Q: What does r²SCAN give for a neutral silicon antisite on the carbon site (SiC) in monoclinic Zr4SiC2 (space group P2_1/m) (28-atom cell)?
A: The N(E) within ~0.4 eV of EF is 0.443 states/eV per atom.

Task: estimate the HISS result for rhombohedral PbTi17O18 (space group R3m).
Answer: N(E) within ~0.4 eV of EF 0.130 states/eV per atom

Q: What does DFT-LDA give for linzhiite (iron disilicide)?
A: The N(E) within ~0.4 eV of EF is 0.410 states/eV per atom.

Q: What does r²SCAN give for strontium-site potassium (KSr) in monoclinic TaSrBa2O6 (space group P2_1/c) (1 in 4)?
A: The N(E) within ~0.4 eV of EF is 1.045 states/eV per atom.

Task: estimate the HISS result for a neutral indium vacancy defect (VIn) (13-fold site) in orthorhombic In4Ir2Y5 (space group Pbam) (44-atom cell).
Answer: N(E) within ~0.4 eV of EF 0.426 states/eV per atom

Task: estimate the rVV10 result for a neutral tellurium vacancy defect (VTe) (site 1 of 3) in trigonal TaZrSeTe3 (space group P3m1) (24-atom cell).
Answer: N(E) within ~0.4 eV of EF 0.411 states/eV per atom

Q: What does r2SCAN+SOC give for a neutral Ir-on-Zn antisite (site 3 of 4) in IrCuZn6 (space group Pmm2) (32-atom cell)?
A: The N(E) within ~0.4 eV of EF is 0.329 states/eV per atom.

Task: estimate the vdW-DF2 result for trigonal ZnFe2Ba3O9 (space group P-3m1).
Answer: N(E) within ~0.4 eV of EF 0.322 states/eV per atom, spin polarisation near the Fermi level -27.58 % and largest single-site spin moment (m_max) 2.209 μ_B

Q: What does r2SCAN+D3(BJ)-ATM give for osmium-site bismuth (BiOs) in rhombohedral OsZnF6 (space group R-3) (1 in 4)?
A: The N(E) within ~0.4 eV of EF is 0.153 states/eV per atom, the spin polarisation near the Fermi level is -99.97 %, the total spin moment ms of the cell is 7 μ_B and the largest single-site spin moment (m_max) is 1.355 μ_B.

Task: estimate the r2SCAN+rVV10 result for As substituting for Ge in Ni5Al2Ge (space group C2/m) (1 in 4).
Answer: N(E) within ~0.4 eV of EF 0.545 states/eV per atom

Q: What does HSE give for MoCrC (space group P3m1)?
A: The N(E) within ~0.4 eV of EF is 0.490 states/eV per atom.

Task: estimate the HSEsol result for hexagonal Ca2Sr3Sb3 (space group P6_3/mcm).
Answer: N(E) within ~0.4 eV of EF 0.245 states/eV per atom

Task: estimate the GGA-PBEsol result for a neutral ruthenium antisite on the germanium site (RuGe) (site 1 of 2) in tetragonal Ru2LaBaGe2 (space group P4mm) (24-atom cell) (remark: doubtful: the average over energy may be far from the value at the Fermi level itself, and can even change the other way).
Answer: N(E) within ~0.4 eV of EF 0.738 states/eV per atom

Q: What does HSE give for aluminum-site iron (FeAl) (site 1 of 2) in tetragonal Al2NiRh (space group P4/mmm) (1 in 12)?
A: The N(E) within ~0.4 eV of EF is 0.243 states/eV per atom, the spin polarisation near the Fermi level is 7.61 %, the total spin moment ms of the cell is 4.567 μ_B and the largest single-site spin moment (m_max) is 3.472 μ_B.

Task: estimate the r²SCAN result for tantalum-site titanium (TiTa) (site 1 of 3) in orthorhombic Al3Ta5 (space group Cmmm) (1 in 20).
Answer: N(E) within ~0.4 eV of EF 0.579 states/eV per atom

Q: What does DFT-LDA give for a neutral C interstitial in Mo3Cr2N5 (space group P-6m2) (40-atom cell)?
A: The N(E) within ~0.4 eV of EF is 0.608 states/eV per atom.

Task: estimate the HSE result for a neutral selenium vacancy defect (VSe) (6-fold site) in rhombohedral Sc3Y3MgSe8 (space group R-3m) (30-atom cell).
Answer: N(E) within ~0.4 eV of EF 0.272 states/eV per atom

Task: estimate the HLE17 result for substitutional tantalum (TaW) in body-centered cubic wolfram (1 in 32).
Answer: N(E) within ~0.4 eV of EF 0.564 states/eV per atom

Q: What does GGA-PBEsol give for a neutral hydrogen interstitial (H_i) in rhombohedral Mo3NbTi4C4 (space group R3m) (24-atom cell)?
A: The N(E) within ~0.4 eV of EF is 0.755 states/eV per atom.

Q: What does optB88-vdW give for nickel-site aluminum (AlNi) (next to 1 Co, 1 Ge, 7 Ni and 4 Si) in monoclinic Ni7CoSi2Ge2 (space group Pm) (1 in 14)?
A: The N(E) within ~0.4 eV of EF is 0.462 states/eV per atom.

Q: What does DFT-LDA give for nickel-site cobalt (CoNi) (next to 2 Ag, 4 Cu, 4 Ni and 2 Sn) in orthorhombic Sn3Cu4AgNi8 (space group Pmmm) (1 in 16)?
A: The N(E) within ~0.4 eV of EF is 0.553 states/eV per atom.

Task: estimate the optPBE-vdW result for a neutral C-on-Ni antisite in Ca2NiAgC (space group P4/mmm) (30-atom cell).
Answer: N(E) within ~0.4 eV of EF 0.444 states/eV per atom

Q: What does rVV10 give for a neutral selenium vacancy defect (VSe) (site 1 of 5) in monoclinic Pt2TaSSe5 (space group Cm) (36-atom cell) (remark: doubtful: the average over energy may be far from the value at the Fermi level itself, and can even change the other way)?
A: The N(E) within ~0.4 eV of EF is 0.347 states/eV per atom.

Q: What does optB86b-vdW give for tetragonal Pd6ScLa (space group P4/mmm)?
A: The N(E) within ~0.4 eV of EF is 0.524 states/eV per atom.

Q: What does r2SCAN+SOC give for a neutral hafnium vacancy defect (VHf) (site 4 of 4) in trigonal Ti2Hf4CN5 (space group P3m1) (48-atom cell)?
A: The N(E) within ~0.4 eV of EF is 0.286 states/eV per atom.

Q: What does HSE give for silicon-site antimony (SbSi) (site 1 of 2) in trigonal Ti2NbSi2C5 (space group P3m1) (1 in 8)?
A: The N(E) within ~0.4 eV of EF is 0.280 states/eV per atom.

Task: estimate the r²SCAN result for a neutral La-on-Y antisite (site 1 of 2) in LaY3Pd12 (space group P4/mmm) (32-atom cell).
Answer: N(E) within ~0.4 eV of EF 0.374 states/eV per atom

Q: What does HSE give for niobium-site hafnium (HfNb) in tetragonal Mo4Nb (space group I4/m) (1 in 5)?
A: The N(E) within ~0.4 eV of EF is 0.429 states/eV per atom.

Q: What does r²SCAN give for a neutral sulfur interstitial (S_i) in monoclinic Sn2TiWS8 (space group C2/m) (24-atom cell) (remark: doubtful: the cell's symmetry or starting geometry may have kept it from a lower structure)?
A: The N(E) within ~0.4 eV of EF is 0.377 states/eV per atom.

Task: estimate the GGA-PBEsol result for TiWRu6Al4 (space group Pmmm).
Answer: N(E) within ~0.4 eV of EF 0.499 states/eV per atom

Q: What does r²SCAN give for a neutral hydrogen interstitial (H_i) in tetragonal CuAg2Mg (space group I-4m2) (36-atom cell)?
A: The N(E) within ~0.4 eV of EF is 0.265 states/eV per atom.

Q: What does DFT-LDA give for a neutral platinum vacancy defect (VPt) in rhombohedral Ni3PtGeSi3 (space group R3) (32-atom cell)?
A: The N(E) within ~0.4 eV of EF is 0.422 states/eV per atom.